Calculated properties

With r2SCAN (on a learned potential's structures, which DFT didn't relax again where its forces were small, with any size correction from that potential's own relaxations), we obtain for triclinic Ti8O13 in P-1, triclinic (ion: Cu, by: interstitial, directions: 1) a migration barrier for interstitial Cu along the easiest path of 0.677 eV.